First-principles data

LiAgMgI4 (I-4) was studied in r2SCAN meta-GGA, where its magnetic moment per atom equals 0.00 μ_B/atom.
YCu3Ni4O12 (Im-3) was studied in r2SCAN meta-GGA, where its magnetic moment per atom equals 0.20 μ_B/atom.
Within r2SCAN meta-GGA, TlLuS2 (R-3m) is found to have a magnetic moment per atom of 0.00 μ_B/atom.
AgMg2GaTe4 (I-42m) was studied in r2SCAN meta-GGA, where its magnetic moment per atom equals 0.00 μ_B/atom.
Sc5Pt4Ge6 (Immm) was studied in r2SCAN meta-GGA, where its magnetic moment per atom equals 0.00 μ_B/atom.
cubic ZnO2 was studied in HSE06 hybrid DFT, where its magnetic moment per atom equals 0.00 μ_B/atom.
Within r2SCAN meta-GGA, O3-NaScO2 is found to have a magnetic moment per atom of 0.00 μ_B/atom.
Within r2SCAN meta-GGA, Co5Si (Pmmn) is found to have a magnetic moment per atom of 1.37 μ_B/atom.
Ca3Ga3Ge2TaO14 (P321) was studied in HSE06 hybrid DFT, where its magnetic moment per atom equals 0.00 μ_B/atom.
CdZr(AsO4)2 (I-4m2) was studied in r2SCAN+rVV10, where its magnetic moment per atom equals 0.00 μ_B/atom.
DyNi4In6 (P-6m2) was studied in r2SCAN meta-GGA (remark: 4f moments left out), where its magnetic moment per atom equals 0.00 μ_B/atom.
K2CdGeTe4 (I-42m) was studied in r2SCAN meta-GGA, where its magnetic moment per atom equals 0.00 μ_B/atom.